Task: estimate the ωB97M-V/SMD//B3LYP-D4 result for the scission of the Si-N bond of SiF3-NHSiF3 (a Si3N4 model cluster) by HF2⁻ in aqueous solution (1 M etchant, 3 more waters treated explicitly, associative channel) (remark: this method missed its lab check; the change with temperature is unreliable; ωB97M-V's Si-N barriers are far below those from measured etch rates).
Answer: Gibbs free energy barrier at 80 °C (largest rise from the reactants or any preceding minimum) 36.8 kJ mol⁻¹ and log10 k (Eyring, per bond, k in s⁻¹, 80 °C, 1 M etchant) 7.4

Q: What does HSE06 ΔSCF on r²SCAN+rVV10 geometries give for a Pt atom (in a molecule with no bond to the surface; bonded to 8 C) of intact adsorbed Pt(MeCp)Me3 on OH-terminated amorphous Al2O3 (7.2 OH nm⁻²) (adsorbate coverage of 0.90 per nm²) (remark: not checked against measurements; one small patch, and a learned potential made the glass; the surface is metastable, as it has a lower form; less sure for a transition metal in a compound)?
A: The core-level Pt 4f7/2 binding-energy shift (relative to Pt bonded to 8 C in gaseous Pt(MeCp)Me3) is -0.61 eV.

Task: estimate the rev-vdW-DF2 result for CH2C(CH2)NH* dissociation to CH2C(CH2)N* + H* on the HfN(100) surface exposing both Hf and N.
Answer: N–H distance in the transition state, breaking bond 1.59 angstrom, absolute value of the transition-state imaginary frequency, frozen slab 1232 cm-1, net Bader charge of the adsorbate at the transition state -1.74 e and zero-point vibrational energy correction to the forward reaction barrier -0.19 eV

Q: What does PBEsol on r²SCAN geometries give for Ir in an interstitial position (Ir_i) in trigonal Ta2N (P-31m, no. 162) (remark: not checked against measurements; a lower, disordered structure isn't counted)?
A: The E_sol(Ir) vs. bulk Ir is 6.68 eV.

Task: estimate the HSE06 on r²SCAN geometries result for an O atom (bonded to 3 In; 3.78 Å from the defect) at interstitial H (charge +1; as a hydroxyl; nearest metals Zn at 2.4 Å, Ga at 2.4 Å, In at 2.4 Å, In at 2.5 Å and Zn at 2.6 Å) in amorphous 5:1:3 indium-gallium-zinc oxide (remark: such values missed their lab check; a learned potential made the glass).
Answer: electric quadrupole coupling constant C_Q of the O-17 nucleus 4.79 MHz

Task: estimate the PW6B95-D3(BJ)//ωB97X-D3(BJ) result for the gas-phase ligand exchange Rh(EtCp)(cod) + AlH3 → RhH(cod) + AlH2(EtCp) (cod: 1,5-cyclooctadiene) (remark: not checked against measurements; one step's saddle wasn't found in DFT).
Answer: ΔH_TS (298 K, singlet, step 1 of 2, vs. separated reactants) 1.4 kJ mol⁻¹

Task: estimate the DFT-r2SCAN result for an additional boron atom in the amorphous TiSi matrix (initial guess: largest voids, structure relaxed, mean across sites) (remark: not checked against measurements; a learned potential made the glass; the glass settled further at some sites).
Answer: solution energy with bulk boron as the reference state 0.04 eV

Task: estimate the binary-encounter-Bethe (BEB) theory on G0W0 levels//ωB97X-D3(BJ) result for gaseous CF2ClCF2Cl (name: 1,2-dichlorotetrafluoroethane) (remark: this method missed its lab check).
Answer: peak total electron-impact ionisation cross-section 13.5 Å²

Task: estimate the HSE06 on r²SCAN geometries result for an O atom (bonded to 1 In and 3 Zn; 3.67 Å from the defect) at an O vacancy (charge +2; the missing O was bonded to 1 In and 3 Zn; nearest metals Zn at 2.3 Å, In at 2.3 Å, Zn at 2.6 Å, Zn at 2.7 Å and Zn at 2.7 Å) in amorphous In-Zn oxide (In:Zn = 1:3) (remark: such values missed their lab check; a learned potential made the glass).
Answer: electric quadrupole coupling constant C_Q of the O-17 nucleus 4.22 MHz

Task: estimate the LAK ΔSCF on r²SCAN geometries result for an O atom (neighbours Ga at 1.88 Å (which has 4 O), Zn at 1.97 Å (4 O), Zn at 2.01 Å (3 O), Zn at 2.03 Å (4 O); 3.19 Å from the defect) at an O vacancy (charge +2; the missing O was bonded to 2 Ga and 1 Zn; nearest metals Zn at 2.3 Å, Ga at 2.9 Å, Ga at 2.9 Å, Zn at 3.0 Å and Zn at 3.2 Å) in amorphous Ga-Zn mixed oxide with a molar Ga-to-Zn ratio of 1:5 (remark: not checked against measurements; a learned potential made the glass; includes a lasting rearrangement of the glass; without the cell's charged background, about 0.2 eV higher per unit of positive charge).
Answer: oxygen 1s core-level binding energy minus its mean value in the film without defects 0.44 eV

Q: What does transition-state theory on r²SCAN+rVV10 give for the reaction O-H* + Cu(hfac)(vtms) → O-Cu(vtms)* + Hhfac (first ligand exchange; vtms = vinyltrimethylsilane) on m-HfO2(-111) surface with mixed hydroxylation, 2.3 bridging and 2.3 terminal OH per nm² (1.31 nm² supercell) (remark: this method missed its lab check on barriers; a higher saddle may lie on the way; a lower path may exist; other bonds change too; the products lie above the transition state)?
A: The log10[k(100 °C)/s⁻¹], starting from the adsorbed state is -13.0, the log10[k(200 °C)/s⁻¹], starting from the adsorbed state is -7.4, the log10[k(300 °C)/s⁻¹], starting from the adsorbed state is -3.7 and the log10[k(400 °C)/s⁻¹], starting from the adsorbed state is -1.2.

Q: What does HSE06 on r²SCAN geometries give for an In atom (bonded to 5 O and 1 H; to 6 O without the defect; 2.21 Å from the defect) at an O vacancy holding one H (charge +1; as H on metal; the missing O was bonded to 2 In and 2 Zn; nearest metals Zn at 1.9 Å, In at 2.2 Å, In at 2.4 Å, Zn at 2.7 Å and Zn at 3.6 Å) in amorphous In-Zn mixed oxide with a molar In-to-Zn ratio of 1:5 (remark: such values missed their lab check, which had only other elements; a learned potential made the glass)?
A: The ¹¹⁵In NQCC (C_Q) is -316 MHz.

Q: What does r²SCAN molecular dynamics give for a PKA on the O sublattice of Si2N2O (sinoite-type, a > b > c, coordinated by 2 Si, 200-atom cell, T = 0 K, initial velocity along [-0.39 1 -0.21], 48° from a bond vector toward a neighbor, aimed to miss the N atom 2.6 Å ahead by 0.6 Å)?
A: The highest kinetic energy reached by any atom except the primary knock-on atom after a recoil of 11.9 eV is 1.0 eV, the highest kinetic energy reached by any atom except the primary knock-on atom after a recoil of 14.3 eV is 1.4 eV, the highest kinetic energy reached by any atom except the primary knock-on atom after a recoil of 17.2 eV is 2.9 eV, the highest kinetic energy reached by any atom except the primary knock-on atom after a recoil of 20.6 eV is 1.9 eV, the highest kinetic energy reached by any atom except the primary knock-on atom after a recoil of 22.6 eV is 2.1 eV and the highest kinetic energy reached by any atom except the primary knock-on atom after a recoil of 24.8 eV is 2.3 eV.

Q: What does DFT-r2SCAN give for a Ga atom (bonded to 4 O; 3.34 Å from the defect) at an O vacancy holding two H (charge 0; as two H on metals; the missing O was bonded to 3 Ga; nearest metals Ga at 1.6 Å, Ga at 2.0 Å, Ga at 2.1 Å, Ga at 3.0 Å and Ga at 3.6 Å) in amorphous Ga2O3 (a-Ga2O3) (remark: not checked against measurements; a learned potential made the glass; with the core hole its sign may differ)?
A: The initial-state Ga 1s core-level binding energy shift relative to the Ga average in the defect-free film is 0.14 eV and the Ga 1s binding energy shift without final-state effects, relative to the same atom in the absence of the defect is -0.08 eV.

Q: What does RPBE give for Al substituted for Ni at the Ta-terminated WC-type TaN(0001) // Pnma NiSi(010) coincidence interface (area per solute 1.42 nm², supercell with 5:19 surface cells, rotation angle 7.4°, in-plane strains in TaN of 3.5% and -3%) (remark: the same calculation in r2SCAN missed its lab check; an idealized interface, with no sites tried inside the TaN; the conductor would break within itself first)?
A: The Rice-Wang change in cleavage work per impurity atom (negative when embrittling), impurity left on the TaN side of the cleaved interface is 0.33 eV.

Task: estimate the HSE06 on r²SCAN geometries result for wurtzite CdS (P6₃mc) in which 2.78% of the S sites hold Cl, a dopant density of 5.5×10²⁰ cm⁻³ (periodically arranged neutral impurities, cell dimensions from r2SCAN+rVV10 for the undoped crystal, no spin-orbit interaction) (remark: this method missed its lab check).
Answer: calculated change in E_g on adding as many electrons to the undoped host in jellium -0.070 eV, increase in the absorption threshold energy on adding the same number of electrons to the undoped host in jellium 1.053 eV, optical mass m_opt with the donors replaced by host atoms and jellium at the same free-electron count 0.354 m₀ and unscreened plasma frequency of the undoped host with the same number of electrons in a jellium background 1.47 eV

Q: What does DFT-HSE06 give for polar orthorhombic (Pca21) HfO2 with Y on 6.25% of the cation sites and V on 6.25% of the cation sites (stress-free, one quasi-random Hf28Y2V2O64 cell, single domain, axis 1 the long one and 3 along the polarization as counted from fluorite) (remark: not checked against measurements)?
A: The piezoelectric coefficient e31 is -3.21 C m⁻², the piezoelectric coefficient e32 is -2.23 C m⁻², the piezoelectric coefficient e15 is -0.59 C m⁻² and the piezoelectric coefficient e24 is 0.70 C m⁻².

Q: What does DFT-r2SCAN give for a Ga atom (bonded to 4 O; 3.60 Å from the defect) at an O vacancy with one H 2.3 Å away (charge -1; as H on metal; the missing O was bonded to 2 In and 1 Zn; the metals nearest to the vacant site are In at 1.6 Å, In at 1.8 Å, Zn at 2.3 Å, Zn at 2.8 Å and Zn at 3.3 Å) in amorphous In-Ga-Zn oxide (In:Ga:Zn = 2:1:2) (remark: not checked against measurements; a learned potential made the glass; metals trap two of the electrons, and in HSE06 such forms are almost never as stable as charge +1; without the cell's charged background, about 0.2 eV higher per unit of positive charge; with the core hole its sign may differ)?
A: The initial-state Ga 1s core-level binding energy shift relative to the Ga average in the defect-free film is 0.01 eV and the Ga 1s binding energy shift without final-state effects, relative to the same atom in the absence of the defect is -0.07 eV.

Q: What does PBEsol ΔSCF on r²SCAN+rVV10 geometries give for a C atom (bonded to 3 H and N; one of 4 alike) of intact adsorbed Zr(NEtMe)4 on bare (010) surface of NiSi (space group Pnma, b < a and b < c) (adsorbate coverage of 0.44 per nm²) (remark: not checked against measurements; the thin slab distorts; the surface is metastable, as it has a lower form; partly dissociated, with a bond stretched by over 18%)?
A: The core-level C 1s binding-energy shift (relative to C bonded to 3 H and N in gaseous Zr(NEtMe)4, a mean over 4 such atoms, after adding the adsorbate-free surface's work function) is -0.75 eV.

Q: What does RPBE + transition-state theory with r²SCAN vibrations give for tetragonal MoSi2 (I4/mmm, no. 139) (at stoichiometry) (remark: the same calculation in r2SCAN missed its lab check on diffusion in compounds; may not be converged with the cell's size; a lower path may exist)?
A: The E_a of Si net-transport diffusivity (not tracer) at 300 °C, ∥ c is 3.22 eV, the log10 D_Si (cm²/s) at 100 °C, ∥ c, net transport, not tracer is -44.0, the log10 D_Si (cm²/s) at 300 °C, ∥ c, net transport, not tracer is -28.8 and the log10 D_Si (cm²/s) at 400 °C, ∥ c, net transport, not tracer is -24.6.

Task: estimate the HSE06-D3(BJ)//r²SCAN+rVV10 with a ωB97M-V cluster correction result for the etch step H(g) → H (on the site's neighbour N), with none of the surface's bonds parted (the first reaction of H• near the Si-N back bond (to *NH) of (*N)2(*NH)SiF) on amorphous Si3N4 surface with 4.3 F/nm² and 4.3 NH/nm² (near the site: one N that starts bonded to H at 1.01, Si at 1.69 and Si at 1.71 Å, 1.16 nm² cell) (remark: not checked against measurements; one patch of a glass that a learned potential made; one site of one small amorphous model; the surface is metastable, as it has a lower form).
Answer: initial-state adsorption energy E_ad (negative for binding) 0.02 eV

Q: What does HISS + one-dimensional multiphonon theory with HSE06 coupling give for the Mg–vacancy complex (MgGa–VN) in alpha-GaN (spin-polarized, total moment 0 μB at charge state +2 and 1 μB at charge state +1) (remark: one charge is never the lowest (negative U); from an extrapolated curve; other routes probably dominate; such values missed their lab check badly, and real capture can be far faster)?
A: The direct multiphonon-emission cross section for conduction-band electron capture at room temperature, q = +2 is 8.9e-21 cm².

Q: What does LAK on r²SCAN geometries give for an O atom (bonded to 3 In and 1 Ga at 1.85 to 2.35 Å) in amorphous In-Ga-Zn oxide (In:Ga:Zn = 3:2:1) (defect-free, quenched sample 5) (remark: such values missed their lab check; a learned potential made the glass)?
A: The electric quadrupole coupling constant C_Q of the O-17 nucleus is -2.57 MHz.

Q: What does DFT-r2SCAN give for the V_Ta–P complex in hexagonal TaN (P-6m2, no. 187) (P adjacent to 2 N, relative to the defect-free crystal and gas-phase P2, pure Ta as reservoir for the removed Ta) (remark: not checked against measurements)?
A: The solution energy E_sol excluding zero-point energy is 4.39 eV and the E_sol (with ZPE) is 4.41 eV.